An In atom (bonded to 5 O; 3.69 Å from the defect) at interstitial H (charge +1; as a hydroxyl; nearest metals Zn at 2.5 Å, Zn at 2.6 Å, In at 2.7 Å, Zn at 2.9 Å and Zn at 3.0 Å) in amorphous phase of InGaZnO4 (3 K/ps quench) was studied in LAK on r2SCAN geometries (remark: such values missed their lab check, which had only other elements; a learned potential made the glass), where its nuclear quadrupole interaction constant C_Q(¹¹⁵In) equals 226 MHz.
An In atom (bonded to 5 O; 3.61 Å from the defect) at an O vacancy (charge 0; the missing O was bonded to 3 In; nearest metals In at 1.5 Å, In at 2.0 Å, In at 2.3 Å, In at 3.4 Å and In at 3.6 Å) in amorphous-phase In2O3 was studied in LAK on r2SCAN geometries (remark: such values missed their lab check, which had only other elements; a learned potential made the glass; it may ionize in a larger cell), where its nuclear quadrupole interaction constant C_Q(¹¹⁵In) equals -223 MHz.
An In atom (bonded to 5 O; 3.78 Å from the defect) at an O vacancy (charge 0; the missing O was bonded to 3 In; nearest metals In at 1.9 Å, In at 2.0 Å, In at 2.3 Å, In at 3.5 Å and In at 3.8 Å) in In-Ga-Zn oxide (amorphous, 10:1:1 metal atomic ratio) was studied in HSE06 on r2SCAN geometries (remark: such values missed their lab check, which had only other elements; a learned potential made the glass; it may ionize in a larger cell), where its nuclear quadrupole interaction constant C_Q(¹¹⁵In) equals 239 MHz.
An In atom (with a share of the trapped electrons; neighbours O at 2.15, 2.19, 2.30 and 2.46 Å; nearest metal Zn at 2.64 Å; 4.89 Å from the defect) at interstitial H (charge -1; as a hydroxyl; nearest metals Zn at 2.1 Å, In at 2.4 Å, Zn at 2.5 Å, Zn at 2.6 Å and Zn at 2.9 Å) in In-Ga-Zn oxide (amorphous, 5:1:6 metal atomic ratio) was studied in LAK on r2SCAN geometries (remark: such values missed their lab check, which had only other elements; a learned potential made the glass; the structure isn't a minimum in HSE06; it may ionize in a larger cell; metals trap two of the electrons, and in HSE06 such forms are almost never as stable as charge +1; includes a lasting rearrangement of the glass), where its nuclear quadrupole interaction constant C_Q(¹¹⁵In) equals -297 MHz and its quadrupole asymmetry parameter η equals 0.27.
An In atom (bonded to 6 O at 2.13 to 2.36 Å) in In-Ga-Zn oxide (amorphous, 2:1:2 metal atomic ratio) (undefected host, quenched structure no. 2) was studied in r2SCAN with semicore states (remark: such values missed their lab check, which had only other elements; a learned potential made the glass), where its nuclear quadrupole interaction constant C_Q(¹¹⁵In) equals 169 MHz.